GeSiO4 [Cmmm]
functional: LDA
bulk modulus B<sub>0</sub>: 289 GPa

Cu1 Ga2 Pt1 [P4/mmm]
functional: PBEsol
bulk modulus B<sub>0</sub>: 150 GPa

wurtzite CdTe
functional: PBEsol
bulk modulus B<sub>0</sub>: 42 GPa
expt.: CdTe (cubic ZnS type, F-43m): bulk modulus = 42 GPa (mean cation polyhedral modulus, equals crystal's by symmetry)

HfZr7N8 [C2/m]
functional: MACE-MPA-0 (machine-learned potential)
bulk modulus B<sub>0</sub>: 253 GPa